DFT results

When P21/c Hf0.5Zr0.5O2 with 6.25% of the cations replaced by Ge (polar-phase (111) in-plane lattice, ε∥ = +3%, this phase in its lowest-energy epitaxial orientation, single quasirandom Hf15Zr15Ge2O64 supercell) is calculated with r2SCAN+rVV10, the ECN(Ge) is 5.7, the average bond length of Ge is 1.938 Å, the ECN(Hf) is 6.6, the average bond length of Hf is 2.128 Å, the ECN(Zr) is 6.5 and the average bond length of Zr is 2.135 Å.